Calculated properties

r²SCAN predicts that Ca₂PdAuAl₄(100) (Amm2) (terminated by Al over Al and CaPd) has an E_vac − E_F of 4.28 eV. r²SCAN with HSE06 band edges predicts that O on As's site in TaRuAs (F-43m) has a N_unpaired (q = 0) of 1, a N_unpaired (q = -1) of 0.00, a N_unpaired (q = -2) of 1 and a N_unpaired (q = -3) of 0.00. r²SCAN predicts that SrAl₂SiO₃N₂(010) (P2₁2₁2₁) (terminated by Sr over N (out of AlN), Al (out of AlN) and O) has a computed band gap energy at the crystal face of 2.08 eV. HSE predicts that the (F_O + Y_Hf) complex in ordered Hf₀.₅Zr₀.₅O₂ (Pc) (ordered alloy) has a total magnetisation (charge state +1) of 1 μ_B, a total magnetisation (charge state 0) of 0 μ_B and a total magnetisation (charge state -2) of 0 μ_B.